Computed values

Formula & Space group & Functional & net magnetic moment μ [μB/atom] \\
\hline
GdMnSbO6 & P312 & r2SCAN+U & 0.00 \\
NbFe$_4$Al & F$\bar{4}$3m & DFT-r2SCAN & 1.29 \\
CoInTiSe$_3$ & P2$_1$/m & DFT-r2SCAN & 0.00 \\
YHfCo$_4$ & F$\bar{4}$3m & DFT-r2SCAN & 0.63 \\
CsPu(PO4)2 & P-3 & DFT-r2SCAN & 0.25 \\
Sc$_4$ZrRh & C2/m & DFT-r2SCAN & 0.03 \\
K$_2$CrF$_5$ & Pnma & r2SCAN+U & 0.00 \\
TiCo$_2$ & P6$_3$/mmc & DFT-r2SCAN & 0.64 \\